Calculated properties

With WC, we obtain for triclinic indium gallium aluminum phosphide InGaAl₄P₆ [P1] (remark: doubtful: it includes the strain energy of another functional's geometry) an InAl₂P₃–GaAl₂P₃ mixing energy (Cc endmembers as reference) of 3.456 meV atom⁻¹.